Calculations on monoclinic Co4PdPt [P2/m] with PET-OMat-S (machine-learned potential) yield a volume of 12.7 Å³/atom.
With HSE06+D3(BJ), we obtain for La4TeSe3At4 [Cm] a volume of 37.6 Å³/atom.
With vdW-DF3-opt2, we obtain for BeHg2O3 [Imm2] a calculated band gap of 0.00 eV.
With r2SCAN meta-GGA, we obtain for tetragonal Ba5Bi2OSe [P4/mmm] (in the unit cell of Ba5Bi2OTe) (remark: without LO-TO splitting) a highest zone-center phonon frequency of 196 cm-1.